Calculated properties

Q: What does HSE06 give for La5Ge3N [I4/mcm]?
A: The computed band gap is 0.00 eV.

Task: estimate the HSE06 result for Co4Sb3As [Pmm2].
Answer: computed band gap 0.00 eV

Q: What does HSE06 give for NpScK2Te4 [P2/m]?
A: The computed band gap is 1.44 eV.

Q: What does r2SCAN give for Cs3CuHg2F9 [C2/m]?
A: The computed band gap is 0.66 eV.

Q: What does HSE06 give for CsUO3F [P21/m]?
A: The computed band gap is 4.00 eV.

Task: estimate the HSE06 result for Ti4V2C3S3 [C2/c].
Answer: computed band gap 0.00 eV

Task: estimate the HSE06 result for PbLiKF4 [P2_1/m].
Answer: computed band gap 5.74 eV

Task: estimate the HSE06 result for Ga2NiTe4 [P1].
Answer: computed band gap 0.74 eV

Task: estimate the r2SCAN+rVV10 result for BaScTe2 [R-3m].
Answer: computed band gap 0.00 eV

Q: What does HSE06 give for NiTlCl3 [P6_3/mmc]?
A: The computed band gap is 4.20 eV.

Task: estimate the HSE06 result for Ti3MgLa2Ra2O12 [R-3m].
Answer: computed band gap 3.92 eV

Q: What does r2SCAN+U give for CaCuP2O7 [P-1]?
A: The computed band gap is 2.53 eV.

Task: estimate the r2SCAN+rVV10 result for In2LaNaCl6 [R3].
Answer: computed band gap 3.79 eV

Q: What does HSE06 give for NiLa2As2 [P6_3/mmc]?
A: The computed band gap is 0.00 eV.

Task: estimate the HSE06 result for NiBaF5 [P2_12_12_1].
Answer: computed band gap 3.19 eV

Q: What does HSE06 give for La2BiNiO6 [P21/c]?
A: The computed band gap is 0.39 eV.

Task: estimate the HSE06 result for Ba6Ge2F [P21/c].
Answer: computed band gap 0.00 eV

Task: estimate the HSE06 result for Ga3AgAs2Se2 [P-4m2].
Answer: computed band gap 0.95 eV

Q: What does HSE06 give for CdNiCs2H6 [Fm-3m]?
A: The computed band gap is 2.36 eV.

Task: estimate the HSE06 result for SnMn5Cl12 [C2/m].
Answer: computed band gap 4.04 eV

Task: estimate the HSE06 result for Lu2CoS2O14Te2 [P-1].
Answer: computed band gap 4.60 eV

Task: estimate the HSE06 result for Ba5Si2N6 [C2/m].
Answer: computed band gap 1.96 eV

Q: What does r2SCAN give for PdIrSc2 [Fm-3m]?
A: The computed band gap is 0.00 eV.

Q: What does r2SCAN give for ScLa3P5 [P6_3/mcm]?
A: The computed band gap is 0.00 eV.

Q: What does HSE06 give for CaFeS2O8 [C2/m]?
A: The computed band gap is 4.05 eV.

Task: estimate the HSE06 result for Ba2S [P4_2/mnm].
Answer: computed band gap 0.00 eV

Task: estimate the HSE06 result for Sc6NiS4 [Cmcm].
Answer: computed band gap 0.00 eV

Task: estimate the HSE06 result for MoLaN3 [C2/c].
Answer: computed band gap 3.09 eV

Task: estimate the HSE06 result for C20H22Cl2N2O6PdS2 [P-1].
Answer: computed band gap 2.55 eV

Task: estimate the r2SCAN result for Ti3V2Ge3 [P63/mcm].
Answer: computed band gap 0.00 eV

Q: What does HSE06 give for C13H11Cl2N [P-1]?
A: The computed band gap is 3.83 eV.

Task: estimate the r2SCAN result for IrRuTiSc [F-43m].
Answer: computed band gap 0.00 eV